Calculated properties

CsNaMnF6 (space group F-43m, #216) | PBE+U | net magnetic moment 0.33 μB per atom
Li2CrO3 (space group C2/c) | r²SCAN | net magnetic moment 0.33 μB per atom